Compound	Functional	Remark	Rate per path of hopping along the step's foot (25 °C) [s⁻¹]	Rate per path of hopping along the step's foot (100 °C) [s⁻¹]	Rate per path of hopping along the step's foot (250 °C) [s⁻¹]	Rate per path of hopping along the step's foot (400 °C) [s⁻¹]
Sb monomer at a close-packed step on Ta(110)	transition-state theory on PBEsol	the same calculation in r2SCAN+rVV10 missed its lab check on barriers	92	11000	2.7e+06	5.8e+07